{"formula": "SrZn2Bi2", "sg": "P-3m1", "xc": "r2SCAN+rVV10", "electronic DOS at the Fermi energy [per eV per atom]": 0.052}
{"formula": "Sc4Ga3Sn", "sg": "Pmm2", "xc": "DFT (r2SCAN)", "electronic DOS at the Fermi energy [per eV per atom]": 0.79}
{"formula": "Ba2In2Sn3", "sg": "C2/m", "xc": "DFT (r2SCAN)", "electronic DOS at the Fermi energy [per eV per atom]": 0.39}
{"formula": "Bi2InTe4", "sg": "R-3m", "xc": "r2SCAN+rVV10", "electronic DOS at the Fermi energy [per eV per atom]": 0.47}